First-principles data

Compound & Symmetry & Functional & Volume per atom [Å³ per atom] \\
\hline
Pd₃Ga₄ & R3̄m & DFT (r2SCAN) & 15.8 \\